Computed values

rev-vdW-DF2 gives LaZnGe (#194) (remark: without LO-TO splitting) a top zone-centre optical mode of 232 cm⁻¹.